formula  space group  theory  mean Bader effective charge QB of Hf [e]  mean Bader effective charge QB of Ti [e]  mean Bader effective charge QB of Ru [e]
HfTi5Ru6  Immm  r2SCAN  1.54  1.45  -1.47